DFT results

| Crystal | Symmetry | System | Method | Result |
|---|---|---|---|---|
| Co2MnSn | Fm-3m | Co-site Zn, substitution level 1/16 | r2SCAN | lattice parameter a 5.993 Å; average distance from the dopant site to its 8 nearest neighbors 2.678 Å; relative variation of the volume per atom 2.165 % |
| InSnI3 | C2/m | (001) surface, 11.6 Å film | r2SCAN-L | conduction band minimum below the vacuum level 3.59 eV |
| FrCrSe2 | R3m | - | PBEsol | electron effective mass m* 0.38 m0 |
| AgBGeO4(100) | I-4 | thickness t = 12.1 Å | r2SCAN | surface formation energy 1.32 J/m^2 |